stack of α-In2Se3-type Ga2Se3 (fourfold side up), α-In2Se3-type Ga2Se3 (fourfold side down) and α-In2Se3-type Ga2Se3 (fourfold side down) (bottom to top) in AcBbA BcCaB CaAbC stacking, stacking written from the bottom layer up, anion sites capitalized by DFT (LDA) (remark: not checked against measurements; rough, as the gap is nearly or fully closed) -> electrostatic potential step (vacuum above minus below) -794.3 mV, out-of-plane 2D polarization (positive upward) -7.033 pC/m